{"compound": "Ru", "space_group": "P63/mmc, no. 194", "system": "[0001] tensile deformation with full transverse and shear relaxation", "method": "DFT-r2SCAN", "tensile modulus at low strain [GPa]": 592}
{"compound": "C", "space_group": "Fd-3m, no. 227", "system": "[210] tensile deformation with full transverse and shear relaxation", "method": "DFT-r2SCAN", "tensile modulus at low strain [GPa]": 1156}
{"compound": "Rh", "space_group": "Fm-3m", "system": "in tension along [110], other stresses relaxed", "method": "DFT-r2SCAN", "tensile modulus at low strain [GPa]": 432}
{"compound": "Mo", "space_group": "Im-3m, no. 229", "system": "[110] compression with full transverse and shear relaxation", "method": "DFT-r2SCAN", "tensile modulus at low strain [GPa]": 295}
{"compound": "LiTaO3", "space_group": "R3c", "system": "LiNbO3-type structure, in tension along [10-10], other stresses relaxed", "method": "DFT-r2SCAN", "tensile modulus at low strain [GPa]": 215}
{"compound": "WSi2", "space_group": "I4/mmm", "system": "C11b structure, in tension along [110], other stresses relaxed", "method": "DFT-r2SCAN", "tensile modulus at low strain [GPa]": 484}
{"compound": "Al2O3", "space_group": "R-3c, no. 167", "system": "α-Al2O3 structure type, compressed along [2-1-10] under uniaxial stress conditions", "method": "DFT-r2SCAN", "tensile modulus at low strain [GPa]": 434}
{"compound": "Si3N4", "space_group": "P63/m", "system": "β-Si3N4-type structure, in tension along [2-1-10], other stresses relaxed", "method": "DFT-r2SCAN", "tensile modulus at low strain [GPa]": 345}
{"compound": "NNb", "space_group": "Fm-3m, no. 225", "system": "[111] tensile deformation with full transverse and shear relaxation", "method": "DFT-r2SCAN", "remark": "in r2SCAN the structure is unstable, or nearly so, even before it's strained", "tensile modulus at low strain [GPa]": 184}
{"compound": "Al3Sc", "space_group": "Pm-3m, no. 221", "system": "L12-ordered, fully relaxed [100] tensile test", "method": "DFT-r2SCAN", "tensile modulus at low strain [GPa]": 193}
{"compound": "AsGa", "space_group": "F-43m, no. 216", "system": "[100] compression with full transverse and shear relaxation", "method": "DFT-r2SCAN", "tensile modulus at low strain [GPa]": 86}
{"compound": "NiSi", "space_group": "Pnma, no. 62", "system": "structure type MnP, lattice parameters b < a < c, [110] tensile test under uniaxial stress conditions", "method": "DFT-r2SCAN", "tensile modulus at low strain [GPa]": 309}
{"compound": "NTi", "space_group": "Fm-3m, no. 225", "system": "[110] tensile deformation with full transverse and shear relaxation", "method": "DFT-r2SCAN", "tensile modulus at low strain [GPa]": 484}
{"compound": "Al", "space_group": "Fm-3m, no. 225", "system": "[111] compression with full transverse and shear relaxation", "method": "DFT-r2SCAN", "tensile modulus at low strain [GPa]": 124}
{"compound": "Ir", "space_group": "Fm-3m, no. 225", "system": "[110] tensile deformation with full transverse and shear relaxation", "method": "DFT-r2SCAN", "tensile modulus at low strain [GPa]": 614}
{"compound": "Ta", "space_group": "Im-3m", "system": "in tension along [211], other stresses relaxed", "method": "DFT-r2SCAN", "tensile modulus at low strain [GPa]": 179}
{"compound": "NTa", "space_group": "P-6m2, no. 187", "system": "WC-type, uniaxial compression along [0001], other stress components relaxed", "method": "DFT-r2SCAN", "tensile modulus at low strain [GPa]": 812}
{"compound": "W", "space_group": "Im-3m, no. 229", "system": "[111] tensile deformation with full transverse and shear relaxation", "method": "DFT-r2SCAN", "tensile modulus at low strain [GPa]": 408}
{"compound": "Cu", "space_group": "Fm-3m", "system": "in tension along [111], other stresses relaxed", "method": "DFT-r2SCAN", "tensile modulus at low strain [GPa]": 232}
{"compound": "O2Si", "space_group": "P3121, no. 152", "system": "low-quartz structure, tension ∥ [2-1-13], all other σij = 0", "method": "DFT-r2SCAN", "remark": "the indices depend on the axes' setting, which may be turned 180° about c from the usual one", "tensile modulus at low strain [GPa]": 101}
{"compound": "Au", "space_group": "Fm-3m, no. 225", "system": "[110] tensile deformation with full transverse and shear relaxation", "method": "DFT-r2SCAN", "tensile modulus at low strain [GPa]": 51}
{"compound": "In", "space_group": "I4/mmm, no. 139", "system": "body-centred tetragonal structure, in tension along [001], other stresses relaxed", "method": "DFT-r2SCAN", "remark": "in r2SCAN the structure is unstable, or nearly so, even before it's strained", "tensile modulus at low strain [GPa]": 10.8}
{"compound": "HfO2", "space_group": "P21/c, no. 14", "system": "baddeleyite phase, a < b < c, β = 100°, uniaxial compression along [010], all other stress components relaxed", "method": "DFT-r2SCAN", "tensile modulus at low strain [GPa]": 276}
{"compound": "Pd2Al3", "space_group": "P-3m1", "system": "D513 structure, in tension along [0001], other stresses relaxed", "method": "DFT-r2SCAN", "tensile modulus at low strain [GPa]": 244}